Relaxed structures from a DFT study of interstitial H in amorphous In-Nb oxide (In:Nb = 5:1)

They can include metastable forms and reference structures, such as a clean host or a free molecule. Learned potentials proposed many of the starting structures, and made any amorphous part.

A periodic cell (HIn50Nb10O100, charge +1), relaxed in HSE06:
161
Lattice="12.8415 0 0 0 12.8415 0 0 0 12.8415" pbc="T T T"
In 3.97 6.124 0.052
O 5.871 1.57 0.277
O 7.196 8.887 0.341
O 5.374 4.65 0.705
O 4.311 8.057 0.671
In 1.483 4.285 0.832
O 12.406 5.345 0.784
O 8.335 5.912 0.777
O 12.707 1.215 1.005
O 2.834 2.659 0.99
In 9.331 4.03 0.966
In 0.449 11.777 1.033
In 9.763 12.45 1.005
O 12.658 9.669 1.222
O 7.562 12.283 1.2
O 9.831 10.336 1.337
O 2.456 12.418 1.296
O 2.371 6.075 1.363
In 1.403 7.949 1.556
In 7.662 10.258 1.832
In 3.839 11.004 2.037
In 6.69 1.408 2.137
O 7.661 3.386 2.137
O 10.303 7.044 2.338
In 3.383 1.32 2.427
In 11.608 2.197 2.462
Nb 8.363 6.835 2.547
In 11.248 8.871 2.548
O 9.979 0.845 2.62
O 0.448 3.676 2.609
O 6.414 6.682 2.575
O 5.049 12.811 2.625
O 10.454 3.946 2.693
In 4.817 8.029 2.709
O 2.775 9.151 2.689
O 5.658 10.032 2.671
In 5.725 4.639 2.8
In 11.929 5.584 2.818
O 0.005 7.479 3.027
O 4.995 2.667 3.081
O 8.323 8.694 3.132
O 12.722 11.953 3.086
O 4.11 5.938 3.598
O 8.612 5.645 3.83
O 7.97 11.522 3.948
In 8.574 3.55 4.033
O 7.363 1.477 4.097
O 3.537 11.312 4.248
O 2.586 1.471 4.326
O 10.911 9.832 4.347
In 5.775 11.555 4.279
O 12.238 1.752 4.406
In 1.133 3.049 4.431
In 9.103 0.478 4.594
O 6.617 4.061 4.846
O 4.477 8.33 4.815
Nb 12.367 11.615 4.789
H 11.484 2.102 4.93
O 12.351 4.966 4.911
In 2.626 9.521 4.897
In 8.609 9.811 4.881
In 5.579 2.169 5.031
O 2.519 4.519 5.208
O 9.786 2.507 5.285
Nb 3.556 6.209 5.347
O 0.526 9.999 5.295
O 10.682 12.161 5.443
O 7.639 7.625 5.604
O 6.466 10.021 5.662
O 5.298 0.196 5.782
O 2.27 7.532 5.75
In 2.98 12.774 5.758
O 5.383 6.373 6.037
O 10.466 6.869 5.986
In 11.609 8.798 6.024
O 0.648 12.558 5.986
Nb 5.822 8.349 6.285
O 1.055 2.761 6.512
O 4.502 3.146 6.562
Nb 12.021 5.564 6.59
O 8.564 0.481 6.727
O 9.469 9.321 6.677
In 6.523 4.766 6.816
O 2.808 10.836 6.783
Nb 8.912 7.421 6.961
Nb 2.799 3.619 7.07
O 12.665 7.389 7.079
O 3.277 5.53 7.261
In 9.593 2.662 7.382
O 2.593 1.189 7.5
O 11.292 1.29 7.509
O 7.548 3.093 7.523
O 10.725 4.587 7.481
O 11.724 10.331 7.522
In 10.192 12.186 7.543
In 6.713 12.665 7.489
O 4.554 8.493 7.591
In 0.923 10.787 7.612
O 0.659 5.083 7.67
Nb 0.346 1.376 7.771
O 8.242 5.846 7.79
In 1.78 7.104 7.904
O 7.142 8.273 7.942
O 5.532 11.111 8.244
O 8.344 11.396 8.473
O 5.63 1.16 8.624
O 5.703 5.193 8.678
O 9.924 7.658 8.735
O 1.718 9.113 8.725
In 3.751 10.127 8.713
O 0.483 12.532 8.699
O 2.87 3.564 8.953
O 0.392 2.53 9.1
In 3.713 0.787 9.193
In 6.976 10.052 9.194
In 10.724 9.522 9.264
In 6.76 2.673 9.382
In 9.912 5.521 9.416
In 6.656 6.819 9.462
O 10.722 11.811 9.545
O 9.602 3.432 9.564
O 2.98 11.787 9.74
In 0.839 4.521 9.799
O 2.144 6.213 9.76
O 8.3 1.295 9.919
In 4.02 5.1 9.932
O 11.852 5.579 10.267
In 8.848 12.011 10.515
O 6.749 8.587 10.582
O 12.341 9.747 10.565
In 12.574 11.946 10.616
O 11.296 1.519 10.71
O 8.272 6.2 10.733
O 3.751 9.179 10.655
O 5.723 3.591 10.861
In 1.652 9.091 10.912
O 9.442 9.885 10.945
O 6.899 11.414 10.951
Nb 9.534 2.233 11.097
O 3.955 1.068 11.244
O 5.351 6.339 11.209
O 0.911 0.657 11.45
O 0.585 3.53 11.784
O 3.135 4.532 11.791
In 8.53 8.107 11.803
In 2.909 12.223 11.849
O 8.395 3.498 12.007
O 1.337 10.915 12.009
O 9.152 0.522 12.088
Nb 12.548 1.935 12.079
In 6.878 5.009 12.081
In 12.132 6.558 12.052
In 5.313 9.169 12.07
O 0.993 7.737 12.3
O 10.545 7.825 12.309
In 4.353 2.845 12.378
In 11.169 9.802 12.446
In 6.153 12.547 12.42
O 11.551 11.896 12.596
O 10.723 2.732 12.788
O 4.605 11.128 12.809

A periodic cell (HIn50Nb10O100, charge +1), relaxed in r2SCAN:
161
Lattice="12.8415 0 0 0 12.8415 0 0 0 12.8415" pbc="T T T"
O 10.736 2.734 0.007
O 5.911 1.633 0.247
O 7.155 8.91 0.33
O 5.296 4.656 0.671
O 8.304 5.952 0.714
O 4.269 8.061 0.67
In 1.446 4.286 0.878
O 12.367 5.347 0.867
O 12.695 1.142 1.012
O 2.773 2.644 1.007
In 9.361 4.095 0.968
In 0.422 11.707 1.013
In 9.759 12.441 0.971
O 12.613 9.569 1.13
O 7.552 12.311 1.162
O 9.789 10.318 1.282
O 2.43 12.399 1.282
O 2.369 6.053 1.439
In 1.362 7.927 1.592
In 7.617 10.29 1.819
In 3.812 10.98 2.025
In 6.699 1.411 2.101
O 7.666 3.421 2.115
O 10.274 7.035 2.274
In 3.36 1.284 2.419
In 11.597 2.206 2.446
O 6.37 6.645 2.513
Nb 8.327 6.848 2.546
In 11.206 8.911 2.548
O 10.016 0.806 2.618
O 5.047 12.803 2.599
O 0.402 3.628 2.656
In 4.78 8.001 2.732
O 2.746 9.13 2.703
O 5.617 10.009 2.668
O 10.437 3.946 2.754
In 5.7 4.631 2.764
In 11.873 5.633 2.898
O 4.974 2.659 3.014
O 12.701 11.669 3.031
O 12.81 7.532 3.112
O 8.204 8.675 3.072
O 4.124 5.927 3.65
O 8.588 5.669 3.877
O 7.944 11.484 3.904
In 8.567 3.554 4.038
O 7.33 1.466 4.071
O 12.484 1.331 4.199
O 3.499 11.331 4.229
O 10.582 9.604 4.343
In 5.745 11.542 4.256
O 2.692 1.508 4.384
In 1.159 3.027 4.441
In 9.074 0.432 4.501
Nb 12.441 12.358 4.686
O 6.571 4.041 4.801
O 12.43 5.004 4.916
O 4.456 8.341 4.86
In 2.532 9.553 4.883
In 8.533 9.739 4.905
In 5.507 2.15 4.977
O 9.716 2.454 5.321
O 2.544 4.505 5.257
Nb 3.614 6.232 5.415
O 0.529 10.225 5.379
O 10.686 12.181 5.435
O 7.652 7.741 5.572
O 2.244 7.506 5.739
O 6.431 10.084 5.7
O 5.26 0.173 5.799
In 3.041 12.782 5.822
O 10.538 6.938 5.941
In 11.698 8.965 5.923
O 5.476 6.424 6.088
O 0.805 12.744 6.12
Nb 5.76 8.416 6.401
O 0.967 2.789 6.495
O 8.282 0.425 6.582
O 4.525 3.097 6.58
Nb 12.162 5.701 6.591
H 8.056 1.384 6.684
In 6.631 4.749 6.745
O 9.406 9.361 6.847
O 2.9 10.876 6.833
Nb 8.97 7.438 6.893
Nb 2.806 3.581 7.064
O 12.725 7.529 7.075
O 3.393 5.494 7.31
In 9.822 2.894 7.391
O 7.674 2.963 7.399
O 2.596 1.33 7.54
O 11.258 1.27 7.536
O 10.865 4.724 7.525
In 0.919 10.818 7.502
In 6.513 12.469 7.539
O 4.346 8.357 7.609
O 11.683 10.387 7.559
In 10.234 12.139 7.551
O 0.787 5.167 7.676
O 8.287 5.811 7.692
Nb 0.348 1.406 7.816
In 1.913 7.2 7.919
O 7.097 8.201 7.964
O 5.636 10.756 8.239
O 8.335 11.511 8.424
O 5.613 1.11 8.66
O 5.859 4.953 8.672
O 9.929 7.583 8.733
O 1.689 9.191 8.743
O 0.503 12.542 8.712
In 3.739 10.13 8.775
O 2.904 3.526 9.006
O 0.393 2.608 9.133
In 10.718 9.455 9.212
In 3.652 0.975 9.285
In 6.742 2.724 9.28
In 7.223 9.954 9.289
In 6.679 6.723 9.423
O 9.668 3.486 9.537
In 9.983 5.571 9.453
O 10.716 11.827 9.587
O 3.073 11.875 9.737
O 2.241 6.285 9.774
O 8.296 1.364 9.908
In 0.941 4.574 9.861
In 4.075 5.051 9.893
O 11.934 5.602 10.292
In 8.841 12.089 10.492
O 6.701 8.489 10.599
O 12.29 9.681 10.576
In 12.589 11.903 10.604
O 11.306 1.534 10.715
O 8.267 6.133 10.715
O 3.701 9.183 10.697
O 9.277 9.817 10.768
O 5.692 3.537 10.861
In 1.604 9.026 10.913
O 6.897 11.445 10.911
Nb 9.538 2.271 11.094
O 5.33 6.292 11.148
O 3.971 1.077 11.333
O 0.946 0.645 11.43
O 0.568 3.545 11.837
O 3.061 4.539 11.761
In 8.464 8.012 11.835
In 2.902 12.197 11.842
O 8.416 3.534 12.007
O 1.307 10.888 11.976
O 9.138 0.568 12.088
Nb 12.57 1.911 12.091
In 6.844 4.971 12.08
In 12.125 6.547 12.105
In 5.294 9.18 12.068
O 10.501 7.795 12.227
O 1.058 7.629 12.315
In 4.322 2.88 12.422
In 11.089 9.775 12.403
In 6.113 12.606 12.356
O 11.517 11.867 12.557
In 3.88 6.159 12.832
O 4.608 11.141 12.803

A periodic cell (HIn50Nb10O100, charge +1), relaxed in HSE06:
161
Lattice="12.8415 0 0 0 12.8415 0 0 0 12.8415" pbc="T T T"
In 3.939 6.125 0.023
O 10.725 2.709 0.057
O 5.858 1.554 0.252
O 7.183 8.963 0.284
O 5.343 4.638 0.689
O 8.3 5.922 0.747
O 4.329 8.027 0.674
In 1.458 4.295 0.844
O 12.361 5.348 0.819
O 12.739 1.18 0.997
O 2.808 2.682 1.037
In 9.328 4.078 0.984
In 9.776 12.424 0.973
In 0.449 11.776 1.057
O 7.585 12.296 1.207
O 12.657 9.648 1.254
O 9.82 10.304 1.272
O 2.462 12.4 1.279
O 2.352 6.077 1.368
In 1.378 7.941 1.584
In 7.644 10.265 1.83
In 3.828 10.985 2.046
In 6.65 1.421 2.106
O 7.665 3.388 2.137
O 10.277 7.034 2.261
In 3.356 1.295 2.426
In 11.582 2.252 2.358
O 6.385 6.642 2.539
Nb 8.337 6.83 2.535
O 0.405 3.674 2.624
In 11.212 8.883 2.587
O 5.033 12.802 2.627
O 10.13 0.713 2.657
O 10.428 3.951 2.74
In 4.803 8.004 2.735
O 2.777 9.119 2.687
O 5.636 10.01 2.664
In 5.699 4.63 2.787
In 11.889 5.617 2.855
O 4.974 2.659 3.056
O 12.816 7.5 3.06
O 8.22 8.655 3.067
O 12.827 11.806 3.119
O 4.122 5.905 3.646
O 8.596 5.655 3.846
O 7.941 11.45 3.939
O 7.33 1.448 4.041
In 8.567 3.555 4.048
O 12.378 1.542 4.219
O 3.528 11.286 4.248
O 2.576 1.458 4.335
In 5.753 11.523 4.273
In 1.152 3.092 4.423
O 10.594 9.566 4.373
In 9.047 0.416 4.499
Nb 12.372 12.604 4.655
O 6.591 4.029 4.839
O 12.411 5.018 4.907
O 4.456 8.298 4.852
In 2.569 9.508 4.886
In 8.54 9.704 4.909
In 5.552 2.142 4.997
O 2.546 4.489 5.245
O 9.659 2.451 5.346
Nb 3.615 6.192 5.41
O 10.667 12.211 5.437
O 0.633 10.008 5.486
O 7.668 7.702 5.581
O 6.413 10.034 5.697
O 5.252 0.173 5.784
O 2.28 7.455 5.775
In 3.034 12.775 5.788
In 11.722 8.941 5.942
O 10.521 6.918 5.96
O 5.459 6.388 6.087
O 0.746 12.726 6.058
Nb 5.788 8.368 6.372
O 8.214 0.472 6.548
O 0.986 2.769 6.482
H 8.01 1.428 6.628
O 4.474 3.047 6.55
Nb 12.114 5.673 6.581
In 6.649 4.761 6.778
O 9.389 9.339 6.848
Nb 8.975 7.438 6.917
O 2.916 10.939 6.873
Nb 2.799 3.564 7.063
O 12.692 7.473 7.092
O 3.368 5.46 7.292
In 9.807 2.864 7.409
O 7.663 2.988 7.449
O 2.563 1.289 7.534
O 11.276 1.261 7.517
O 10.838 4.689 7.511
In 0.933 10.774 7.481
O 4.438 8.417 7.601
O 11.678 10.366 7.571
In 10.276 12.117 7.554
In 6.511 12.51 7.552
O 0.733 5.139 7.664
O 8.288 5.818 7.71
Nb 0.367 1.389 7.804
In 1.849 7.156 7.916
O 7.116 8.196 7.959
O 5.659 10.834 8.31
O 8.359 11.577 8.384
O 5.582 1.137 8.656
O 5.825 4.992 8.681
O 9.972 7.554 8.717
O 1.704 9.158 8.738
O 0.504 12.519 8.671
In 3.766 10.145 8.771
O 2.901 3.515 8.98
O 0.394 2.576 9.111
In 10.739 9.425 9.216
In 3.629 0.947 9.272
In 6.721 2.717 9.301
In 7.263 9.969 9.257
In 9.948 5.556 9.445
In 6.641 6.752 9.435
O 9.656 3.48 9.561
O 10.733 11.858 9.603
In 0.878 4.558 9.816
O 2.201 6.23 9.755
O 3.084 11.859 9.767
In 4.047 5.037 9.907
O 8.276 1.388 9.954
O 11.892 5.586 10.301
O 9.155 9.79 10.54
In 8.853 12.115 10.451
O 6.639 8.52 10.572
O 12.282 9.717 10.585
In 12.596 11.911 10.594
O 11.284 1.598 10.724
O 8.252 6.185 10.72
O 3.687 9.194 10.7
O 5.718 3.54 10.879
In 1.612 9.068 10.908
O 6.942 11.477 10.908
Nb 9.52 2.272 11.114
O 5.321 6.276 11.153
O 3.844 1.138 11.306
O 0.894 0.662 11.405
O 0.577 3.536 11.81
O 3.099 4.534 11.785
In 8.466 8.111 11.752
In 2.929 12.197 11.851
O 8.424 3.548 12.014
O 1.306 10.922 11.985
O 9.165 0.553 12.089
Nb 12.565 1.926 12.074
In 6.855 4.991 12.07
In 12.086 6.559 12.087
In 5.281 9.17 12.064
O 10.503 7.884 12.17
O 0.936 7.748 12.323
In 4.327 2.864 12.414
In 6.187 12.532 12.416
In 11.254 9.771 12.494
O 11.55 11.869 12.591
O 4.622 11.134 12.81

A periodic cell (HIn50Nb10O100, charge +1), relaxed in r2SCAN:
161
Lattice="12.8415 0 0 0 12.8415 0 0 0 12.8415" pbc="T T T"
O 4.606 11.086 0.016
In 3.901 6.119 0.062
O 5.955 1.67 0.27
O 7.166 8.812 0.325
O 5.325 4.638 0.679
O 8.339 5.872 0.681
O 4.225 8.059 0.676
O 12.323 5.219 0.825
In 9.399 4.016 0.924
In 1.451 4.238 0.881
O 2.808 2.62 0.98
In 0.474 11.68 1.031
In 9.76 12.45 1.009
O 12.714 1.271 1.11
O 12.569 9.55 1.197
O 7.556 12.313 1.164
O 9.777 10.325 1.322
O 2.298 6.054 1.394
O 2.452 12.495 1.379
In 1.361 7.98 1.542
In 7.612 10.271 1.748
In 3.788 10.974 2.014
In 6.747 1.406 2.128
O 7.714 3.386 2.097
O 10.302 6.995 2.179
In 3.418 1.299 2.433
O 6.402 6.652 2.471
Nb 8.358 6.826 2.472
In 11.19 8.847 2.563
O 5.095 12.81 2.585
O 10.016 0.813 2.665
In 11.633 2.182 2.656
O 0.463 3.647 2.735
O 10.464 3.925 2.716
In 4.816 8.031 2.691
O 2.72 9.168 2.709
O 5.646 10.022 2.663
In 5.73 4.654 2.758
In 11.918 5.586 2.867
O 5.01 2.692 3.005
O 8.223 8.659 3.015
O 12.713 11.754 3.009
O 12.828 7.483 3.097
O 4.104 6.042 3.528
O 8.621 5.684 3.827
O 7.965 11.51 3.942
In 8.581 3.568 4.022
O 7.346 1.481 4.125
O 3.541 11.35 4.244
In 5.783 11.581 4.232
O 12.575 1.348 4.354
O 2.867 1.534 4.443
O 10.589 9.535 4.352
In 1.298 2.994 4.473
In 9.101 0.456 4.598
Nb 12.536 12.268 4.73
O 6.602 4.092 4.774
O 4.463 8.403 4.812
In 8.533 9.719 4.815
O 12.295 4.956 4.941
In 2.519 9.601 4.87
In 5.5 2.208 4.979
O 9.811 2.475 5.232
O 2.56 4.641 5.175
Nb 3.562 6.341 5.29
O 0.471 10.294 5.34
O 10.799 12.115 5.42
O 7.66 7.8 5.584
O 2.233 7.625 5.719
O 5.332 0.223 5.784
O 6.38 10.166 5.769
In 11.737 8.897 5.892
In 3.128 12.739 5.855
O 5.411 6.432 5.994
O 10.44 6.997 6.039
O 0.934 12.73 6.131
H 11.652 1.718 6.167
Nb 5.81 8.423 6.273
O 1.313 2.786 6.542
O 4.6 3.277 6.578
Nb 11.993 5.621 6.604
O 8.689 0.409 6.735
In 6.546 4.799 6.745
O 9.342 9.552 6.791
O 2.817 10.776 6.816
O 12.684 7.443 7.025
Nb 8.928 7.572 7.035
O 11.636 1.646 7.141
Nb 2.907 3.83 7.091
In 9.645 2.647 7.335
O 3.302 5.715 7.27
In 9.927 11.617 7.375
In 6.72 12.754 7.441
O 7.603 3.119 7.452
O 10.653 4.667 7.482
O 4.575 8.518 7.648
O 11.698 10.182 7.606
In 0.863 10.798 7.554
O 2.703 1.001 7.733
O 0.641 5.103 7.683
O 8.192 5.95 7.727
Nb 0.735 1.351 7.88
In 1.742 7.132 7.936
O 7.101 8.346 7.96
O 5.228 11.401 8.428
O 5.637 1.295 8.513
O 8.038 11.408 8.463
O 5.734 5.11 8.668
In 3.592 10.036 8.74
O 0.332 12.509 8.689
O 9.922 7.653 8.799
O 1.603 9.101 8.765
O 2.857 3.665 8.952
O 0.506 2.484 9.231
In 6.66 10.091 9.196
In 4.02 0.327 9.26
In 6.739 2.805 9.318
In 9.901 5.466 9.414
In 6.625 6.818 9.415
In 10.811 9.431 9.398
O 10.507 11.769 9.396
O 9.684 3.319 9.48
In 0.867 4.513 9.846
O 2.141 6.236 9.796
O 8.171 1.298 9.941
O 2.739 11.645 9.857
In 4.034 5.124 9.979
O 11.839 5.505 10.287
In 8.69 11.962 10.479
In 12.249 12.137 10.538
O 6.716 8.577 10.563
O 3.748 9.068 10.638
O 11.331 1.372 10.711
O 8.244 6.147 10.668
O 12.392 9.947 10.675
O 5.678 3.595 10.868
In 1.638 9.098 10.993
O 9.419 9.91 10.98
O 6.762 11.36 10.997
Nb 9.514 2.159 11.053
O 5.34 6.35 11.215
O 4.151 0.839 11.328
O 0.878 0.452 11.588
In 8.498 8.075 11.749
O 0.586 3.462 11.842
O 3.084 4.501 11.796
O 8.434 3.488 11.939
In 2.816 12.17 11.932
O 9.161 0.45 12.036
In 6.87 4.99 12.087
In 12.098 6.475 12.098
O 10.548 7.807 12.103
In 5.285 9.152 12.083
Nb 12.544 1.875 12.176
O 0.968 7.633 12.287
In 4.349 2.823 12.388
In 6.014 12.617 12.402
In 11.109 9.799 12.481
O 1.67 10.568 12.505
O 11.55 11.909 12.649
O 10.72 2.656 12.74

A periodic cell (HIn50Nb10O100, charge +1), relaxed in HSE06:
161
Lattice="12.8415 0 0 0 12.8415 0 0 0 12.8415" pbc="T T T"
O 4.585 11.063 0.01
In 3.942 6.064 0.071
O 5.898 1.628 0.293
O 7.157 8.847 0.314
O 5.365 4.605 0.68
O 8.341 5.823 0.721
O 4.252 8.002 0.688
O 12.341 5.216 0.829
In 9.38 3.969 0.946
In 1.443 4.215 0.91
O 2.836 2.636 0.983
In 0.48 11.644 1.04
In 9.752 12.449 1.005
O 12.721 1.353 1.099
O 12.559 9.556 1.207
O 7.552 12.313 1.163
O 2.306 6.028 1.34
O 9.768 10.337 1.312
O 2.451 12.484 1.364
In 1.384 7.95 1.532
In 7.62 10.267 1.763
In 3.773 10.961 2.01
In 6.728 1.389 2.13
O 7.719 3.341 2.124
O 10.301 6.968 2.209
In 3.428 1.291 2.412
O 6.415 6.618 2.492
Nb 8.365 6.782 2.482
In 11.207 8.805 2.555
O 5.632 10.01 2.644
O 5.079 12.789 2.578
O 10.034 0.788 2.673
In 11.645 2.168 2.677
O 10.465 3.887 2.718
In 4.847 8.016 2.692
O 2.713 9.162 2.69
O 0.467 3.658 2.777
In 5.732 4.63 2.766
In 11.915 5.565 2.861
O 5.011 2.679 3.039
O 0 7.451 3.038
O 8.22 8.614 2.994
O 12.748 11.802 3.016
O 4.11 6.033 3.52
O 8.623 5.651 3.831
O 7.937 11.443 3.889
In 8.578 3.541 4.041
O 7.34 1.442 4.109
O 3.527 11.324 4.238
In 5.764 11.554 4.212
O 10.591 9.513 4.323
O 12.566 1.362 4.375
O 2.828 1.485 4.4
In 1.33 2.966 4.477
In 9.086 0.414 4.574
Nb 12.544 12.283 4.732
O 6.617 4.067 4.81
O 4.475 8.39 4.799
In 8.539 9.686 4.785
In 2.507 9.591 4.858
In 5.534 2.19 4.995
O 12.224 5.034 4.953
O 2.59 4.635 5.158
O 9.75 2.455 5.3
Nb 3.579 6.349 5.27
O 0.461 10.32 5.339
O 10.826 12.12 5.416
O 7.654 7.832 5.608
O 2.249 7.621 5.679
O 5.294 0.203 5.753
O 6.328 10.175 5.781
In 3.108 12.723 5.835
In 11.702 8.958 5.909
O 5.407 6.439 5.983
O 10.415 7.057 6.087
O 0.922 12.751 6.136
H 11.629 1.717 6.195
Nb 5.796 8.435 6.279
O 1.353 2.796 6.545
O 8.568 0.198 6.601
O 4.602 3.259 6.577
Nb 11.978 5.7 6.601
In 6.542 4.81 6.768
O 9.333 9.577 6.762
O 2.791 10.776 6.814
O 12.703 7.491 6.97
Nb 2.93 3.853 7.065
Nb 8.902 7.604 7.067
O 11.64 1.706 7.168
O 3.281 5.731 7.23
In 9.712 2.816 7.369
In 9.889 11.605 7.37
In 6.671 12.622 7.386
O 7.651 3.173 7.512
O 10.645 4.773 7.519
O 4.545 8.52 7.612
O 11.694 10.203 7.619
In 0.855 10.819 7.561
O 2.695 0.968 7.738
O 0.597 5.15 7.677
O 8.173 5.995 7.73
Nb 0.753 1.36 7.879
In 1.74 7.14 7.919
O 7.072 8.371 7.974
O 5.218 11.347 8.439
O 5.678 1.209 8.494
O 8.034 11.393 8.513
O 5.694 5.19 8.648
In 3.576 10.017 8.738
O 0.33 12.534 8.69
O 9.902 7.71 8.814
O 1.591 9.099 8.766
O 2.865 3.69 8.907
In 4.027 0.307 9.248
O 0.535 2.502 9.205
In 6.761 2.709 9.316
In 6.665 10.099 9.253
In 6.636 6.827 9.433
In 10.801 9.479 9.412
O 10.503 11.783 9.387
O 9.746 3.378 9.525
In 9.926 5.526 9.467
In 0.857 4.535 9.82
O 2.144 6.225 9.766
O 8.256 1.316 9.925
O 2.753 11.635 9.854
In 4.038 5.131 9.962
O 11.858 5.55 10.316
In 8.698 12.001 10.483
In 12.239 12.163 10.54
O 6.699 8.575 10.585
O 3.733 9.06 10.641
O 11.352 1.39 10.716
O 8.262 6.183 10.687
O 12.378 9.976 10.679
O 5.728 3.565 10.834
In 1.627 9.11 10.992
O 9.425 9.936 10.996
O 6.779 11.407 11.003
Nb 9.555 2.184 11.056
O 5.366 6.317 11.226
O 4.137 0.832 11.305
O 0.869 0.471 11.586
O 0.613 3.467 11.835
O 3.146 4.479 11.762
In 8.497 8.124 11.757
O 8.442 3.471 11.95
In 2.8 12.179 11.918
O 9.194 0.477 12.04
In 6.888 4.967 12.073
In 12.091 6.494 12.135
O 10.538 7.826 12.141
In 5.256 9.123 12.1
Nb 12.562 1.901 12.172
O 0.944 7.665 12.29
In 4.359 2.808 12.352
In 5.995 12.58 12.438
In 11.11 9.818 12.491
O 1.659 10.583 12.482
O 10.738 2.695 12.707
O 11.567 11.922 12.67

A periodic cell (HIn50Nb10O100, charge -1), relaxed in r2SCAN:
161
Lattice="12.8415 0 0 0 12.8415 0 0 0 12.8415" pbc="T T T"
In 3.865 6.12 -0.001
O 4.616 11.076 0.011
O 5.826 1.621 0.323
O 7.15 8.847 0.31
O 5.315 4.681 0.66
O 8.296 5.87 0.711
O 4.22 8.027 0.721
In 9.359 4.009 0.901
O 12.35 5.255 0.904
In 9.742 12.463 0.944
O 2.786 2.63 0.987
In 1.413 4.228 0.987
In 0.493 11.663 1.02
O 12.571 9.53 1.132
O 12.662 1.35 1.201
O 7.532 12.299 1.161
O 9.76 10.347 1.291
O 2.331 6.024 1.404
O 2.474 12.473 1.377
In 1.412 7.961 1.562
In 7.613 10.261 1.788
O 7.69 3.337 2.048
In 3.806 10.965 2.04
In 6.744 1.369 2.112
O 10.298 7.008 2.189
In 3.435 1.281 2.403
O 6.383 6.657 2.538
Nb 8.347 6.813 2.482
In 11.23 8.846 2.546
O 9.996 0.781 2.614
O 5.092 12.776 2.628
O 10.428 3.94 2.672
In 5.675 4.659 2.744
O 5.631 9.984 2.689
In 11.56 2.193 2.821
In 4.77 7.99 2.77
O 2.743 9.144 2.75
O 0.426 3.676 2.852
In 11.864 5.612 2.929
O 4.999 2.682 2.952
O 8.252 8.649 3.025
O 12.798 11.672 3.01
O 0.015 7.492 3.061
O 4.058 5.982 3.599
O 8.609 5.651 3.823
In 8.537 3.53 3.975
O 7.938 11.418 3.979
O 7.322 1.44 4.102
O 12.725 1.25 4.295
O 10.681 9.703 4.259
O 3.519 11.331 4.277
In 5.763 11.53 4.275
In 9.089 0.386 4.515
O 2.969 1.516 4.463
In 1.343 2.9 4.492
O 6.574 4.048 4.737
Nb 12.6 12.199 4.729
In 5.451 2.155 4.919
O 4.464 8.351 4.91
In 2.57 9.543 4.94
In 8.66 9.667 4.857
O 9.89 2.387 4.988
O 12.063 5.12 4.973
O 2.653 4.438 5.244
O 10.833 12.13 5.331
Nb 3.567 6.229 5.402
O 0.541 10.282 5.375
O 7.682 7.865 5.603
O 5.362 0.201 5.796
O 10.402 7.222 5.816
O 2.254 7.541 5.83
In 11.648 9.046 5.946
O 6.229 10.169 5.853
In 3.153 12.723 5.91
O 5.375 6.369 6.039
O 0.958 12.698 6.201
Nb 5.946 8.391 6.32
O 8.69 0.498 6.632
O 1.18 2.747 6.57
O 4.718 3.174 6.626
In 6.507 4.715 6.733
Nb 11.765 5.74 6.664
O 9.531 9.53 6.778
O 2.922 10.719 6.858
H 11.253 3.741 6.988
O 12.607 7.518 7.019
In 9.814 2.622 7.131
Nb 2.947 3.514 7.128
Nb 9.039 7.491 7.174
O 3.228 5.5 7.321
In 10.165 12.004 7.418
In 6.786 12.784 7.423
O 11.405 1.095 7.461
O 7.805 3.208 7.465
O 2.841 1.201 7.62
O 7.742 6.18 7.628
O 11.782 10.401 7.626
In 0.982 10.816 7.627
O 10.134 5.698 7.671
Nb 0.404 1.347 7.827
O 0.35 5.193 7.798
In 1.639 7.05 7.927
O 4.834 8.302 7.904
O 7.313 8.57 7.947
O 5.307 11.406 8.406
O 8.208 11.543 8.446
O 5.765 1.293 8.584
O 5.727 4.997 8.711
O 1.67 9.062 8.757
In 3.731 9.94 8.757
O 0.568 12.545 8.803
O 2.807 3.581 8.986
O 9.826 7.846 8.96
In 4.032 0.371 9.176
O 0.354 2.546 9.153
In 6.825 10.201 9.186
In 6.811 2.889 9.293
In 6.459 6.938 9.283
In 10.75 9.638 9.335
O 9.949 3.501 9.531
O 10.599 11.858 9.486
In 9.943 5.618 9.742
O 8.362 1.434 9.83
O 2.096 6.21 9.79
O 2.872 11.605 9.814
In 0.811 4.5 9.866
In 3.981 5.12 9.893
O 11.887 5.589 10.458
O 6.653 8.65 10.527
In 8.753 12.14 10.48
In 12.367 12.16 10.588
O 8.14 6.255 10.655
O 3.717 9.031 10.686
O 12.383 9.947 10.654
O 11.402 1.368 10.777
O 5.754 3.552 10.917
O 6.835 11.489 10.938
Nb 9.643 2.305 10.979
In 1.617 9.09 10.96
O 9.398 10.024 11
O 5.282 6.38 11.149
O 4.143 0.857 11.27
O 0.933 0.479 11.69
O 3.107 4.488 11.733
In 8.454 8.187 11.668
O 0.619 3.476 11.892
O 8.481 3.598 11.861
In 2.854 12.163 11.883
In 6.843 5.045 12.037
O 9.137 0.596 12.063
O 10.495 7.823 12.108
In 5.254 9.115 12.104
In 12.117 6.571 12.241
Nb 12.564 1.905 12.263
In 4.326 2.833 12.349
O 1.051 7.629 12.312
O 1.653 10.601 12.436
In 6.008 12.616 12.378
In 11.079 9.826 12.453
O 10.763 2.773 12.696
O 11.573 11.93 12.656
